Relaxed structures from a DFT study of these cases:
- N on Si's site with added H near the interface of pseudomorphic Si0.75Ge0.25 on Si(001)
- N on Si's site near the interface of pseudomorphic Si0.75Ge0.25 on Si(001)

They can include metastable forms and reference structures, such as a clean host or a free molecule. Learned potentials proposed many of the starting structures, and made any amorphous part.

A periodic cell (Ge30HNSi209, charge +1, net moment 1 μB), relaxed in HSE06:
241
Lattice="12.174 0 0 0 12.174 0 0 0 32.9198" pbc="T T T"
Si 7.91 0.599 0.683
Si 11.559 1.855 0.69
Si 3.033 3.031 0.709
Si 6.675 4.288 0.687
Ge 10.34 5.473 0.713
Si 1.827 6.683 0.707
Si 5.466 7.927 0.705
Ge 9.116 9.135 0.711
Ge 0.626 10.307 0.689
Si 4.265 11.565 0.714
Ge 0.017 0.028 2.087
Si 3.662 1.217 2.081
Ge 7.312 2.446 2.082
Si 10.973 3.634 2.107
Si 2.409 4.851 2.061
Si 6.109 6.112 2.053
Si 9.755 7.311 2.119
Si 1.235 8.479 2.108
Si 4.86 9.742 2.089
Si 8.473 10.983 2.086
Ge 4.254 5.499 3.44
Si 7.916 6.714 3.436
Si 1.871 0.613 3.471
Si 5.473 1.8 3.465
Si 9.168 3.032 3.479
Si 0.61 4.275 3.462
Si 11.587 7.895 3.476
Si 3.045 9.138 3.469
Si 6.675 10.361 3.463
Ge 10.31 11.573 3.498
Si 6.102 0.012 4.847
Si 3.621 7.324 4.845
Si 7.307 8.524 4.787
Si 10.987 9.713 4.827
Si 2.481 10.979 4.829
Si 9.732 1.251 4.899
Ge 1.223 2.438 4.879
Ge 4.881 3.631 4.884
Ge 8.543 4.885 4.857
Si 0.017 6.08 4.857
Si 7.903 0.655 6.233
Si 1.833 6.684 6.229
Ge 5.495 7.893 6.206
Ge 9.15 9.084 6.202
Ge 0.633 10.373 6.226
Si 4.277 11.623 6.209
Si 11.545 1.832 6.28
Si 3.046 3.052 6.299
Si 6.721 4.261 6.272
Si 10.399 5.466 6.255
Si 3.684 1.23 7.636
Si 7.33 2.456 7.636
Si 2.442 4.883 7.633
Si 6.101 6.066 7.631
Si 9.745 7.253 7.618
Si 1.226 8.503 7.585
Ge 4.905 9.794 7.609
Ge 8.564 10.984 7.614
Si 0.019 0.035 7.65
Si 10.973 3.658 7.651
Si 1.854 0.638 8.997
Si 5.513 1.86 8.998
Si 9.149 3.05 9.025
Si 0.627 4.273 9.015
Si 4.28 5.46 8.988
Si 7.935 6.653 8.977
Ge 11.575 7.923 9.009
Ge 3.024 9.149 9.005
Si 6.743 10.361 9.008
Si 10.398 11.583 9.033
Ge 6.176 0.03 10.398
Si 9.756 1.218 10.381
Si 1.274 2.459 10.369
Si 4.901 3.668 10.374
Si 8.519 4.875 10.387
Si 0.047 6.088 10.397
Ge 3.676 7.276 10.421
Ge 7.362 8.509 10.379
Si 10.979 9.771 10.42
Si 2.4 10.995 10.378
Si 3.077 3.09 11.739
Si 8.012 0.619 11.838
Ge 11.609 1.799 11.762
Si 6.711 4.271 11.763
Ge 10.356 5.554 11.784
Si 1.821 6.681 11.813
Si 5.543 7.864 11.778
Si 9.176 9.172 11.803
Si 0.632 10.352 11.778
Ge 4.256 11.591 11.751
Si 3.666 1.281 13.105
Si 7.348 2.465 13.13
Si 1.26 8.543 13.142
Ge 4.957 9.722 13.144
Ge 10.972 3.668 13.184
Si 2.465 4.869 13.161
Si 6.117 6.073 13.174
Si 9.745 7.398 13.215
Si 8.619 10.955 13.225
Si 0.04 12.132 13.183
Si 1.878 0.632 14.46
Ge 5.498 1.852 14.525
Si 9.106 3.086 14.543
Si 0.662 4.247 14.53
Si 4.272 5.495 14.54
Si 7.929 6.711 14.547
Si 3.093 9.092 14.498
Ge 11.62 8.017 14.63
Si 6.773 10.365 14.562
Si 10.458 11.534 14.641
Si 2.719 11.038 15.682
Si 6.13 0.001 15.909
Ge 9.72 1.231 15.913
Ge 1.243 2.402 15.927
Si 4.872 3.694 15.925
Si 8.512 4.885 15.921
Ge 0.015 6.051 15.937
Si 3.661 7.32 15.916
Si 7.332 8.53 15.913
Si 11.045 9.796 16.201
H 1.026 10.499 16.985
Si 7.896 0.593 17.317
Si 11.588 1.691 17.304
Si 3.058 3.11 17.301
Si 6.69 4.276 17.286
Si 10.333 5.403 17.307
Si 1.802 6.828 17.294
Si 5.487 7.934 17.274
Si 4.307 11.602 17.27
Si 9.117 9.099 17.352
N 0.213 10.226 17.587
Si 3.625 1.237 18.627
Si 7.273 2.432 18.646
Si 6.056 6.095 18.643
Si 0.998 8.702 18.587
Si 4.821 9.748 18.626
Si 12.097 11.9 18.596
Si 10.955 3.555 18.66
Si 2.395 4.95 18.653
Si 9.693 7.234 18.671
Si 8.448 10.924 18.678
Si 1.778 0.511 19.922
Si 2.93 9.195 19.93
Si 5.444 1.823 20.009
Si 9.102 3.017 20.01
Si 0.585 4.251 19.993
Si 4.229 5.493 20.005
Si 7.862 6.675 20.027
Si 11.484 7.91 20.02
Si 6.622 10.333 20.029
Si 10.278 11.498 20.03
Si 1.172 2.378 21.298
Si 3.567 7.335 21.307
Si 6.05 0 21.375
Si 9.718 1.196 21.363
Si 4.833 3.653 21.359
Si 8.489 4.847 21.37
Si 12.15 6.076 21.355
Si 7.257 8.51 21.376
Si 10.895 9.709 21.413
Si 2.408 10.959 21.381
Si 7.888 0.59 22.725
Si 11.543 1.812 22.711
Si 2.998 3.005 22.685
Si 6.66 4.246 22.725
Si 10.316 5.477 22.717
Si 1.791 6.693 22.714
Si 5.405 7.92 22.698
Si 0.573 10.338 22.73
Si 4.233 11.564 22.738
Si 9.07 9.112 22.759
Si 3.62 1.215 24.086
Si 7.279 2.422 24.082
Si 10.935 3.646 24.07
Si 2.398 4.845 24.052
Si 6.036 6.086 24.061
Si 9.703 7.286 24.097
Si 1.185 8.512 24.087
Si 4.836 9.733 24.088
Si 8.486 10.951 24.104
Si 12.145 12.168 24.087
Si 1.798 0.605 25.447
Si 5.452 1.816 25.442
Si 9.108 3.035 25.436
Si 0.583 4.256 25.435
Si 4.223 5.457 25.424
Si 7.867 6.684 25.437
Si 11.534 7.905 25.448
Si 3.012 9.123 25.446
Si 6.66 10.338 25.454
Si 10.321 11.562 25.451
Si 9.718 1.217 26.809
Si 1.195 2.435 26.804
Si 4.847 3.645 26.798
Si 8.49 4.859 26.797
Si 12.151 6.079 26.804
Si 3.625 7.289 26.791
Si 7.281 8.511 26.805
Si 10.934 9.735 26.809
Si 2.411 10.953 26.806
Si 6.057 12.168 26.809
Si 7.888 0.604 28.164
Si 11.547 1.828 28.169
Si 3.026 3.04 28.163
Si 6.67 4.249 28.164
Si 10.32 5.469 28.158
Si 1.806 6.691 28.162
Si 5.453 7.897 28.155
Si 9.108 9.126 28.166
Si 0.59 10.345 28.166
Si 4.235 11.561 28.171
Si 12.164 0 29.525
Si 3.636 1.219 29.531
Si 7.282 2.427 29.529
Si 10.939 3.653 29.532
Si 2.423 4.869 29.523
Si 6.064 6.078 29.523
Si 9.719 7.296 29.52
Si 1.208 8.52 29.525
Si 4.856 9.727 29.516
Si 8.505 10.956 29.527
Si 1.815 0.608 30.892
Si 5.46 1.823 30.899
Si 9.111 3.037 30.888
Si 0.603 4.263 30.886
Si 4.244 5.476 30.895
Si 7.89 6.692 30.878
Si 11.552 7.904 30.872
Si 3.042 9.121 30.886
Si 6.677 10.345 30.882
Si 10.338 11.571 30.881
Si 8.488 4.865 32.234
Si 0.015 6.097 32.242
Si 7.268 8.514 32.237
Si 10.947 9.734 32.215
Si 2.469 10.96 32.237
Si 9.736 1.218 32.256
Si 1.212 2.438 32.252
Si 4.85 3.652 32.262
Si 3.644 7.303 32.265
Si 6.078 12.168 32.255

A periodic cell (Ge30HNSi209), relaxed in HSE06:
241
Lattice="12.174 0 0 0 12.174 0 0 0 32.9198" pbc="T T T"
Si 7.913 0.599 0.684
Si 11.564 1.856 0.691
Si 3.037 3.033 0.71
Si 6.678 4.289 0.685
Ge 10.343 5.475 0.711
Si 1.829 6.685 0.705
Si 5.468 7.928 0.703
Ge 9.118 9.135 0.711
Ge 0.629 10.308 0.688
Si 4.269 11.567 0.713
Ge 0.012 0.029 2.089
Si 3.659 1.22 2.081
Ge 7.308 2.447 2.082
Si 10.967 3.636 2.107
Si 2.402 4.854 2.061
Si 6.104 6.114 2.053
Si 9.749 7.312 2.12
Si 1.23 8.481 2.109
Si 4.856 9.744 2.087
Si 8.468 10.983 2.088
Ge 4.243 5.51 3.439
Si 7.905 6.722 3.438
Si 1.862 0.624 3.471
Si 5.465 1.809 3.466
Si 9.159 3.041 3.482
Si 0.595 4.29 3.465
Si 11.576 7.906 3.478
Si 3.037 9.15 3.467
Si 6.665 10.368 3.465
Ge 10.299 11.581 3.502
Si 6.086 0.021 4.848
Si 3.605 7.337 4.844
Si 7.289 8.531 4.793
Si 10.968 9.722 4.834
Si 2.465 10.99 4.829
Si 9.713 1.26 4.904
Ge 1.203 2.451 4.877
Ge 4.862 3.643 4.883
Ge 8.525 4.894 4.86
Si 12.167 6.095 4.865
Si 7.879 0.67 6.24
Si 1.812 6.709 6.228
Ge 5.472 7.907 6.213
Ge 9.125 9.101 6.211
Ge 0.613 10.394 6.228
Si 4.257 11.641 6.209
Si 11.523 1.851 6.282
Si 3.021 3.075 6.295
Si 6.697 4.277 6.275
Si 10.367 5.493 6.266
Si 3.65 1.252 7.628
Si 7.294 2.474 7.641
Si 10.946 3.681 7.65
Si 2.419 4.911 7.63
Si 6.071 6.078 7.64
Si 9.7 7.276 7.642
Si 1.197 8.525 7.59
Ge 4.877 9.812 7.612
Ge 8.53 10.999 7.627
Si 12.166 0.056 7.653
Si 1.826 0.664 8.998
Si 5.463 1.886 8.997
Si 9.112 3.086 9.019
Si 0.601 4.309 9.005
Si 4.248 5.48 8.999
Si 7.877 6.69 9.011
Ge 11.54 7.953 9.015
Ge 2.993 9.178 9.009
Si 6.702 10.383 9.024
Si 10.365 11.612 9.035
Ge 6.099 0.055 10.398
Si 9.71 1.256 10.367
Si 1.247 2.499 10.353
Si 4.855 3.684 10.392
Si 8.484 4.903 10.398
Si 0.015 6.116 10.398
Ge 3.648 7.307 10.422
Ge 7.28 8.543 10.434
Si 10.936 9.801 10.428
Si 2.361 11.02 10.387
Ge 11.571 1.864 11.723
Si 7.936 0.672 11.797
Si 3.03 3.096 11.766
Si 6.668 4.305 11.769
Ge 10.323 5.6 11.79
Si 1.798 6.714 11.799
Si 9.126 9.205 11.81
Si 0.589 10.386 11.783
Ge 4.2 11.603 11.79
Si 5.442 7.931 11.862
Si 12.148 0.033 13.134
Si 7.292 2.493 13.133
Si 1.23 8.562 13.133
Si 3.588 1.278 13.151
Ge 10.944 3.71 13.183
Si 2.448 4.912 13.151
Si 6.092 6.11 13.185
Si 9.735 7.445 13.235
Si 8.492 11.012 13.166
Ge 4.788 9.765 13.292
Si 1.777 0.641 14.498
Ge 5.448 1.851 14.536
Si 9.06 3.131 14.527
Si 0.638 4.335 14.515
Si 4.257 5.522 14.542
Si 7.915 6.758 14.549
Si 10.324 11.636 14.495
Ge 11.614 8.111 14.639
Si 6.708 10.387 14.579
Si 2.874 9.181 14.687
Ge 9.639 1.271 15.888
Ge 1.196 2.484 15.896
Si 4.856 3.706 15.929
Si 8.509 4.932 15.914
Si 3.671 7.335 15.94
Si 7.412 8.589 15.93
Si 5.957 12.137 15.941
Ge 0.045 6.136 15.955
Si 11.19 10.092 16.022
Si 2.031 11.037 16.011
N 0.39 10.985 16.821
Si 7.806 0.582 17.294
Si 11.511 1.865 17.264
Si 3.074 3.008 17.294
Si 6.697 4.281 17.277
Si 10.34 5.485 17.29
Si 1.931 6.603 17.347
Si 5.544 7.939 17.27
Si 9.298 9.217 17.286
Si 4.067 11.496 17.278
H 0.947 9.415 17.978
Si 0.035 12.042 18.27
Si 3.667 1.179 18.64
Si 7.29 2.437 18.635
Si 6.101 6.096 18.643
Si 9.778 7.323 18.642
Si 4.842 9.715 18.639
Si 8.5 10.949 18.645
Si 10.944 3.66 18.653
Si 2.477 4.783 18.686
Si 1.321 8.277 18.833
Si 1.786 0.474 19.852
Si 10.443 11.486 19.852
Si 5.487 1.797 20.003
Si 9.132 3.01 19.994
Si 0.616 4.204 20.009
Si 4.297 5.442 20.022
Si 7.939 6.691 19.99
Si 6.68 10.321 19.992
Si 11.581 7.803 20.073
Si 3.117 9.041 20.088
Si 9.809 1.143 21.274
Si 1.199 2.314 21.282
Si 10.983 9.702 21.326
Si 2.441 10.913 21.332
Si 4.886 3.61 21.37
Si 8.532 4.843 21.352
Si 0.009 5.993 21.418
Si 3.704 7.23 21.428
Si 7.308 8.498 21.359
Si 6.102 12.145 21.356
Si 7.968 0.556 22.668
Si 11.575 1.772 22.697
Si 3.027 2.97 22.67
Si 6.715 4.224 22.722
Si 10.344 5.417 22.747
Si 1.841 6.644 22.745
Si 9.15 9.109 22.699
Si 0.621 10.312 22.705
Si 4.263 11.539 22.702
Si 5.52 7.866 22.758
Si 7.346 2.383 24.049
Si 3.66 1.182 24.069
Si 10.963 3.589 24.083
Si 2.437 4.796 24.067
Si 6.116 6.039 24.103
Si 9.751 7.276 24.07
Si 1.226 8.489 24.078
Si 4.876 9.713 24.072
Si 8.54 10.925 24.071
Si 0.01 12.133 24.073
Si 1.834 0.58 25.434
Si 5.502 1.791 25.412
Si 9.142 2.996 25.445
Si 0.614 4.218 25.439
Si 4.266 5.427 25.428
Si 7.937 6.665 25.45
Si 11.572 7.885 25.438
Si 3.051 9.104 25.435
Si 6.705 10.325 25.429
Si 10.359 11.535 25.44
Si 9.749 1.182 26.812
Si 1.226 2.402 26.804
Si 4.89 3.612 26.789
Si 8.539 4.833 26.802
Si 0.007 6.055 26.795
Si 3.656 7.267 26.783
Si 7.313 8.498 26.794
Si 10.964 9.711 26.802
Si 2.442 10.931 26.797
Si 6.095 12.148 26.793
Si 5.481 7.886 28.145
Si 7.913 0.585 28.164
Si 11.575 1.805 28.17
Si 3.059 3.019 28.155
Si 6.703 4.235 28.159
Si 10.357 5.449 28.164
Si 1.833 6.675 28.154
Si 9.133 9.113 28.162
Si 0.616 10.328 28.16
Si 4.266 11.547 28.158
Si 3.659 1.201 29.526
Si 7.305 2.413 29.526
Si 10.966 3.633 29.535
Si 2.446 4.852 29.514
Si 6.085 6.065 29.515
Si 9.738 7.281 29.515
Si 1.227 8.504 29.518
Si 4.876 9.714 29.508
Si 8.524 10.94 29.527
Si 0.011 12.154 29.525
Si 1.832 0.598 30.889
Si 5.477 1.817 30.896
Si 9.128 3.028 30.888
Si 0.625 4.253 30.884
Si 4.26 5.47 30.889
Si 7.904 6.685 30.874
Si 11.566 7.896 30.869
Si 3.057 9.114 30.88
Si 6.69 10.336 30.88
Si 10.353 11.562 30.881
Si 8.495 4.859 32.232
Si 0.023 6.089 32.239
Si 7.275 8.506 32.236
Si 10.955 9.726 32.215
Si 2.478 10.951 32.235
Si 9.745 1.21 32.257
Si 1.224 2.429 32.252
Si 4.857 3.647 32.259
Si 3.652 7.297 32.26
Si 6.088 12.162 32.253
